Simulation summary

crystal & space group & system & method & remark & result \\
\hline
zinc monoxide & - & nearest-neighbor Va_{Zn}–S_{O} pair, charge +1, spin 1/2, about C1 symmetry, nucleus: S with 1 O at 1.63 Å and 2 Zn at 2.42 to 2.69 Å, part of the defect and with the most spin & hybrid DFT (HSE06) & the isotropic part lacks core polarization & isotropic hyperfine parameter a for ³³S 101 MHz; anisotropic ³³S hyperfine parameter b (A∥ = a + 2b) 51.2 MHz \\
a shorted capacitor of polar (Pca21) Hf0.5Zr0.5O2 (001) between Mo(110) electrodes & - & 8 cation planes thick, ordered alloy, bcc Mo strained to fit the film, abrupt single-domain model, polarization counted from cubic fluorite, with 1/2 F added for each outermost cation at its top interface, at the bottom electrode & PBEsol on r²SCAN+rVV10 geometries & the same calculation in r2SCAN+rVV10 missed its lab check; includes any change in the interface's bonding & switching-induced shift of the electron injection barrier (P away from minus toward the electrode) -0.02 eV \\
amorphous In-Zn oxide (In:Zn = 1:5) & - & Zn atom (bonded to 4 O; 1.90 Å from the defect) at an O vacancy holding one H (charge +1; as H on metal; the missing O was bonded to 4 Zn; nearest metals Zn at 1.9 Å, Zn at 2.0 Å, Zn at 2.1 Å, Zn at 3.1 Å and Zn at 3.1 Å) & DFT (r2SCAN) & such values missed their lab check; a learned potential made the glass & C_Q(⁶⁷Zn) 17.5 MHz; asymmetry parameter of the nuclear quadrupole interaction 0.55 \\
Al2O3-on-Al0.25Ga0.75N heterostructure with (0001) substrate orientation & - & Ga atom (bonded to 3 N at 1.87 to 1.89 Å and 1 H at 1.91 Å; bonded to the added H; 3.5 Å into the Al0.25Ga0.75N from the interface at the N face (000-1) of Al0.25Ga0.75N) at interstitial H (charge +1; 5.4 Å into the Al0.25Ga0.75N from the interface at the N face (000-1) of Al0.25Ga0.75N) in a stack & PBEsol ΔSCF on HSE06 geometries & atoms' shifts narrowly missed their lab check; one small model of the interface; the glass has partly ordered & change in the same atom's Ga 2p binding energy on introducing the defect 1.23 eV; Ga 2p core-level shift in the initial-state approximation, with respect to the same atom in the absence of the defect 1.33 eV; final-state contribution to the Ga 2p core-level shift relative to the same atom without the defect -0.10 eV \\
ordered AlSb0.75As0.25 & P-43m & Cd_{Al}, an ordered alloy, with the pure elements as reservoirs & rev-vdW-DF2 with HSE06 band edges & not checked against measurements & energy of defect formation with the Fermi level at the gap centre 0.84 eV; stable charge state q at midgap E_F -1 e \\
cubic scandium sesquioxide & - & nearest-neighbor Zr_{Sc}–Al_{Sc} pair, charge -1, on the Sc site with 6 O at 2.12 Å and the Sc site with 6 O at 2.08 to 2.16 Å, atom: O with 1 Al at 1.99 Å, 2 Sc at 2.12 to 2.18 Å and 1 Zr at 2.22 Å, 2.0 Å from the defect & PBEsol ΔSCF on r²SCAN geometries & such values missed their lab check & O 1s BE shift vs. pristine crystal -0.14 eV \\
SiHI2* dissociation into SiI2* + H* on ScSi(010) (Sc/Si termination, c < a < b setting) & - & - & harmonic transition-state theory on rev-vdW-DF2 & this method missed its lab check on barriers; only an estimate, as no saddle converged; a reactant or product has no intact minimum; further bonds break past the saddle & log10(k_1/s⁻¹), forward step, T = 200 °C 10.8; log10(k_1/s⁻¹), forward step, T = 300 °C 11.2; log10(k_1/s⁻¹), forward step, T = 400 °C 11.6 \\
layer of O atoms adsorbed on the Ru(10-10) surface & - & 10.1 O atoms/nm² & r²SCAN+rVV10 on rescaled rev-vdW-DF2 geometries & the same calculation in rev-vdW-DF2 missed its lab check on pure metals & mean adsorption energy per O atom, O taken from gaseous H2O minus H2, negative if exothermic -0.19 eV \\
bilayer of H-MoSeTe (Te-Mo-Se from the bottom) on H-MoSeTe (Se-Mo-Te from the bottom) midway between AbA BcB and AbA CaC stacking & - & sites lettered from the bottom, anions in capitals & rev-vdW-DF2 & not checked against measurements; sensitive to the choice of valence shells & relative energy with respect to AbA BcB stacking 17.59 meV per unit cell; d_int (distance between the layers' facing atomic planes) 3.670 angstrom \\
in-diffusion of P at Mo/Si-terminated tetragonal MoSi2(110) & - & 1.9 P atoms/nm², from its most stable site on the surface to that 2.15 to 4.3 Å deep & BEEF-vdW on rescaled rev-vdW-DF2 geometries & not checked against measurements; a lower route may have been missed; the saddle leads to a state with a displaced host atom & overall barrier height excluding zero-point energy 7.08 eV \\
magnesium monoxide & - & C_{O}, net spin 2 μB at charge 0 and 1 μB at charge -1 & DFT (r2SCAN) & such barriers missed their lab check, and real ones can be far lower & E_b (Marcus), electron capture, q = 0 0.49 eV; Marcus barrier height for hole trapping at the defect with charge -1 0.75 eV \\
zirconium adatom on a free-standing trigonal-prismatic (2H) MoTe2 monolayer & - & - & dielectric-dependent range-separated hybrid r²SCAN & - & most stable charge state for E_F at midgap 1 e; highest stable charge state 2 e; lower end of the range of stable charges -1 e \\